Computed values

Within r2SCAN ΔSCF on r2SCAN+rVV10 geometries, a surface Ta atom (bonded to 5 N, and to Cl of the adsorbate; 0.6 Å below the adsorbate-free surface's top heavy atom) beside reacted SiCl2 (split into ClSi (on N and Ta) and Cl (on Ta)) on bare cubic TaN(100), distorted (coverage 0.65 per nm²) (remark: its lab check passed, but had no case like this; the thin slab distorts; the surface is metastable, as it has a lower form; includes a rearrangement of the slab; the slab is probably too thin, so it may be 0.4 eV off; other products may be lower) is found to have a Ta 4f7/2 relative binding energy (substrate line set to zero) of 0.32 eV, an initial-state contribution to the Ta 4f7/2 core-level shift relative to the substrate peak of 0.36 eV and a final-state (screening) contribution to the Ta 4f7/2 binding energy shift from the substrate line of -0.04 eV. An O atom (neighbours Zn at 1.88 Å (which has 4 O), Ga at 1.88 Å (4 O), Zn at 2.07 Å (3 O), Zn at 2.25 Å (4 O); 2.67 Å from the defect) at interstitial H (charge -1; as H on metal; nearest metals Zn at 1.6 Å, Zn at 1.8 Å, Ga at 2.9 Å, Zn at 3.2 Å and Zn at 3.3 Å) in amorphous Ga-Zn oxide (Ga:Zn = 1:1) was studied in DFT-r2SCAN (remark: such values missed their lab check; a learned potential made the glass; usually not the lowest form at this charge; the sign means little, as η is near 1), where its ¹⁷O quadrupole coupling C_Q (eQV_zz/h) equals 4.09 MHz and its asymmetry η_Q of the quadrupole coupling tensor equals 0.97. Within DD-r2SCAN + one-dimensional multiphonon theory with HSE06 coupling, a palladium substitutional on gallium in beta-gallium oxide (Ga sublattice position coordinated by 6 O atoms, mean separation 2.00 Å, total spin magnetization 1 μB (charge state 0), 2 μB (charge state -1)) (remark: such values missed their lab check badly, and real capture can be far faster) is found to have an electron capture cross-section σ_n at 300 K via direct multiphonon emission, defect charge q = 0 before capture of 2.2e-16 cm². A Zn atom (bonded to 5 O; to 4 O without the defect; 2.77 Å from the defect) at interstitial H (charge -1; as a hydroxyl; nearest metals Ga at 2.3 Å, Zn at 2.4 Å, In at 2.7 Å, Zn at 2.8 Å and In at 2.9 Å) in a-In–Ga–Zn–O with cation ratio In:Ga:Zn = 5:1:3 was studied in LAK on r2SCAN geometries (remark: such values missed their lab check; a learned potential made the glass; it may ionize in a larger cell; metals trap two of the electrons, and in HSE06 such forms are almost never as stable as charge +1; includes a lasting rearrangement of the glass), where its ⁶⁷Zn NQCC (C_Q) equals 28.1 MHz. Within r2SCAN + Kubo-Greenwood on PBEsol geometries, randomly placed Sn atoms on W sites in W (space group Im-3m) (6.0 per 100 lattice sites, atoms at rest, averaged over directions) (remark: spin-orbit coupling, which is left out, would probably raise it) is found to have a residual resistivity ρ_0 of 83.3 uOhm cm and a specific residual resistivity of the defects ρ_0/c of 14 μΩ cm per % of sites. the reaction Ni(acac)* + H* → Ni* + Hacac* on Al-terminated NiAl(100) (Hacac: acetylacetone (enol), acac: acetylacetonate) was studied in optB88-vdW//rev-vdW-DF2 (remark: the same calculation in rev-vdW-DF2 missed its lab check; the saddle is only one stage's, and another may be higher; DFT didn't follow the whole path; an earlier saddle may be higher), where its E_TS − E_IS, with the reactants adsorbed separately as the initial state equals 1.93 eV. CO adsorbed on α-cristobalite SiO₂(101) with 4.9 NH₂ per nm² (adsorbed without dissociation, 0.61/nm²) was studied in r2SCAN+rVV10 (remark: the surface is metastable, as it has a lower form; at best metastable, as a reacted form is lower in r2SCAN+rVV10), where its surface distortion energy equals 0.01 eV, its deformation energy of the adsorbate equals 0.00 eV, its interaction energy (E_int) of the distorted fragments, adsorbate and surface equals -0.21 eV, its adsorption energy contribution from nonlocal vdW correlation equals -0.11 eV, its ΔZPVE upon adsorption equals 0.02 eV and its highest harmonic wavenumber of the adsorbate equals 2189 cm-1. the aqueous reaction with reactants H₂O₂ and Sn(OH)₃(NHSnF₃) and products SnF₃(OOH) and Sn(OH)₃(NH₂) (1 M undissociated species in pure water, implicit solvent only) was studied in ωB97M-V/SMD//B3LYP-D4 (remark: checked against only a few measurements), where its Δ_rG(25 °C) equals 27.7 kJ mol⁻¹ and its electronic energy change of the reaction equals 36.7 kJ mol⁻¹. Within RPBE//r2SCAN+rVV10, the reaction HCl(g) → HCl(surface, split or whole) on hydroxylated m-ZrO₂(001) (7.5 bridging OH/nm²) after adsorption of 1.9 HCl/nm² (cell area 1.07 nm²) (remark: not checked against measurements) is found to have a ΔE_r averaged over coverage from 0 to this value of -0.66 eV and a mean energy change of the reaction on going from 0.9 nm⁻² to this coverage of -0.67 eV. An ordered monolayer of the thiol C6HF5S (R-SH → RS* + ½ H2, R = pentafluorophenyl) on clean Mo(110) was studied in BEEF-vdW on rev-vdW-DF2 geometries (remark: not checked against measurements; a small difference, which magnifies errors; at one density or more, a packing with broken molecules is lower, so the layer may not last), where its differential reaction energy per molecule from 2.86 to 3.58 molecules/nm² (negative = favorable) equals -3.3 eV. Within PBEsol on r2SCAN geometries, Si on Hf's site (2.0 Å into the monoclinic HfO2(010) from the electrode's outer plane; nearest its centre are Si at 0.0 Å, O at 1.6 Å and O at 1.7 Å) in a stack of monoclinic HfO2(010) between W(110) electrodes with 5.6 more O per nm² (remark: atoms' shifts narrowly missed their lab check; one small model of the interface; includes a wider rearrangement of the stack) is found to have a change in initial-state O 1s binding energy caused by the defect at one atom 1.6 Å from its centre of 0.16 eV, an initial-state O 1s BE shift due to the defect for the atom with the lower of 2 distinct values 1.7 Å from its center of 0.11 eV, an initial-state O 1s BE shift due to the defect for the atom with the higher of 2 distinct values 1.7 Å from its center of 0.20 eV, a change in initial-state W 4f binding energy caused by the defect at one atom 2.6 Å from its centre of 0.02 eV, an initial-state W 4f BE shift due to the defect for the atom with the lower of 2 distinct values 2.7 Å from its center of -0.55 eV and an initial-state W 4f BE shift due to the defect for the atom with the higher of 2 distinct values 2.7 Å from its center of -0.09 eV. Within DFT-r2SCAN, nickel disilicide (space group Fm-3m) (C1 (fluorite) structure, fully relaxed tensile deformation in the [111] direction) is found to have a true tensile stress σ at ε = 1% of 2.45 GPa, a true tensile stress σ at ε = 2.5% of 5.53 GPa, a true tensile stress σ at ε = 5% of 9.37 GPa, a true tensile stress σ at ε = 7.5% of 12.3 GPa, a true tensile stress σ at ε = 10% of 15.5 GPa and a true tensile stress σ at ε = 12.5% of 18.3 GPa.